| Compound | System | Method | Remark | Nuclear quadrupole coupling constant C_Q of ⁷¹Ga [MHz] | EFG asymmetry parameter η |
|---|---|---|---|---|---|
| amorphous-phase InGaZnO<sub>4</sub> | Ga atom (with a share of the trapped electrons; neighbours O at 1.89, 1.92, 1.95 and 1.96 Å; nearest metal In at 2.62 Å; 1.95 Å from the defect) at an O vacancy (charge 0; the missing O was bonded to 2 In and 2 Ga; nearest metals In at 1.6 Å, Ga at 2.0 Å, Ga at 2.4 Å, In at 2.6 Å and Zn at 2.9 Å) | HSE06 on r2SCAN geometries | such values missed their lab check; a learned potential made the glass | 32.0 | 0.56 |